hexagonal Bi2PbIn (P-6m2) by r²SCAN => ρ_calc 8.96 g/cm3, energy above the lowest-energy combination of other phases 117 meV atom⁻¹, cohesive energy 2.37 eV atom⁻¹, DOS(EF) 0.41 per eV per atom
orthorhombic CoKCsO3 (Ama2) by r2SCAN+U => ρ_calc 3.86 g/cm3, energy above the lowest-energy combination of other phases 28 meV atom⁻¹
cuprite (Cu2O) by r²SCAN => ρ_calc 6.21 g/cm3, energy above the lowest-energy combination of other phases 27 meV atom⁻¹, cohesive energy 4.03 eV atom⁻¹; vs experimental value: density 6 g/cm³ (cubic, 298 K), cohesive energy 1094.4 kJ/mol (298 K)
cubic Zn2AuNi (Fm-3m) by r²SCAN => ρ_calc 11.76 g/cm3, energy above the lowest-energy combination of other phases 66 meV atom⁻¹, cohesive energy 2.93 eV atom⁻¹, DOS(EF) 0.40 per eV per atom
trigonal AuAcNa2O2 (P-3m1) by r²SCAN => ρ_calc 6.92 g/cm3, energy above the lowest-energy combination of other phases 137 meV atom⁻¹, cohesive energy 4.31 eV atom⁻¹
monoclinic IrOF4 (C2/c) by HSE06+D3 => ρ_calc 5.62 g/cm3
orthorhombic ZnPr (Cmcm) by GGA-PBE => ρ_calc 6.60 g/cm3, energy above the lowest-energy combination of other phases 38 meV atom⁻¹, DOS(EF) 0.89 per eV per atom
cubic ThCs2Br6 (Fm-3m) by r2SCAN+rVV10 => ρ_calc 4.73 g/cm3, energy above the lowest-energy combination of other phases -70 meV atom⁻¹, cohesive energy 3.96 eV atom⁻¹
cubic RhAs (P213) by GGA-PBE => ρ_calc 9.50 g/cm3, energy above the lowest-energy combination of other phases 131 meV atom⁻¹, cohesive energy 4.69 eV atom⁻¹, DOS(EF) 0.05 per eV per atom; vs experimental value: RhAs (cherepanovite, Pnma): density 9.72 g/cm³
trigonal Ba2P (P-3m1) by r2SCAN+rVV10 => ρ_calc 3.37 g/cm3, energy above the lowest-energy combination of other phases 38 meV atom⁻¹, cohesive energy 3.69 eV atom⁻¹, DOS(EF) 0.47 per eV per atom
LaPd2In (P63/mmc) by r²SCAN => ρ_calc 8.76 g/cm3, energy above the lowest-energy combination of other phases -9 meV atom⁻¹, cohesive energy 4.48 eV atom⁻¹, DOS(EF) 0.49 per eV per atom
cubic ZnNi2Ta (Fm-3m) by r²SCAN => ρ_calc 11.77 g/cm3, energy above the lowest-energy combination of other phases 23 meV atom⁻¹, cohesive energy 4.94 eV atom⁻¹, DOS(EF) 0.81 per eV per atom
triclinic C6N2S2Cl8 (P-1) by r2SCAN+D4 => ρ_calc 2.04 g/cm3
chalcopyrite GaAgSe2 by r2SCAN+D4 => ρ_calc 5.68 g/cm3, energy above the lowest-energy combination of other phases -33 meV atom⁻¹; vs experimental value: density 5.7 g/cm³ (chalcopyrite, 298 K)
pyrochlore FeF3 by GGA-PBE => ρ_calc 2.62 g/cm3, energy above the lowest-energy combination of other phases 29 meV atom⁻¹, cohesive energy 4.26 eV atom⁻¹; vs experimental value: FeF3 (R-3c): cohesive energy 4.25 eV per atom (heats of formation); FeF3 (hexagonal): density 3.52 g/cm³
MnTe (F-43m) by r²SCAN => ρ_calc 4.82 g/cm3, energy above the lowest-energy combination of other phases -150 meV atom⁻¹, cohesive energy 3.34 eV atom⁻¹; vs experimental value: MnTe (P63/mmc): cohesive energy 585 kJ/mol (heats of formation); MnTe (hexagonal, P63/mmc): density 6 g/cm³ (298 K)